First-principles data

| Formula | Symmetry | System | Method | Result |
|---|---|---|---|---|
| tetragonal Sc12FeAl3 | P4/mmm | - | PBEsol+DMFT | largest long-lived d-shell local moment in the paramagnetic state 1.854 μ_B; largest instantaneous d-shell moment m_inst 2.421 μ_B |
| rhombohedral Ba3NiO4 | R-3c | - | PBEsol+DMFT | largest long-lived d-shell local moment in the paramagnetic state 1.885 μ_B; largest instantaneous d-shell moment m_inst 1.930 μ_B |
| (100) tetragonal YFe2GeP surface | I4mm | 7.7 Å film | PBEsol+DMFT | largest long-lived d-shell local moment in the paramagnetic state 1.280 μ_B; largest instantaneous d-shell moment m_inst 2.024 μ_B; effective mass enhancement 2.185 |
| argutite (germanium oxide) | - | Ni_Ge, 1 in 16 | PBEsol+DMFT | largest long-lived d-shell local moment in the paramagnetic state 0.181 μ_B; largest instantaneous d-shell moment m_inst 1.176 μ_B |
| tetragonal dirubidium chromium tetrachloride (Rb2CrCl4) | I4/mmm | - | PBEsol+DMFT | largest long-lived d-shell local moment in the paramagnetic state 3.924 μ_B; largest instantaneous d-shell moment m_inst 3.978 μ_B |
| cubic TaMn2Si | Fm-3m | neutral V_Si, 32-atom cell | PBEsol+DMFT | largest long-lived d-shell local moment in the paramagnetic state 1.125 μ_B; largest instantaneous d-shell moment m_inst 2.160 μ_B |
| cubic Sc2FePt | Fm-3m | neutral Pt_Fe, 32-atom cell | PBEsol+DMFT | largest long-lived d-shell local moment in the paramagnetic state 0.829 μ_B; largest instantaneous d-shell moment m_inst 1.836 μ_B |
| tetragonal Ir4Rh5Ni | P4/mmm | - | PBEsol+DMFT | largest long-lived d-shell local moment in the paramagnetic state 0.270 μ_B; largest instantaneous d-shell moment m_inst 1.303 μ_B; effective mass enhancement 1.242 |
| orthorhombic TaNbWMo | Cmmm | - | PBEsol+DMFT | largest long-lived d-shell local moment in the paramagnetic state 0.076 μ_B; largest instantaneous d-shell moment m_inst 1.740 μ_B; effective mass enhancement 1.046 |
| monoclinic H3CuZnO3Cl | P2_1/m | neutral H_i, 36-atom cell | PBEsol+DMFT | largest long-lived d-shell local moment in the paramagnetic state 0.895 μ_B; largest instantaneous d-shell moment m_inst 0.957 μ_B |
| monoclinic Cu2Co2TiSnSe8 | C2/m | - | PBEsol+DMFT | largest long-lived d-shell local moment in the paramagnetic state 0.186 μ_B; largest instantaneous d-shell moment m_inst 1.456 μ_B; effective mass enhancement 1.246 |
| tetragonal V4Fe5Ga | P4/mmm | - | PBEsol+DMFT | largest long-lived d-shell local moment in the paramagnetic state 0.944 μ_B; largest instantaneous d-shell moment m_inst 1.941 μ_B; effective mass enhancement 2.027 |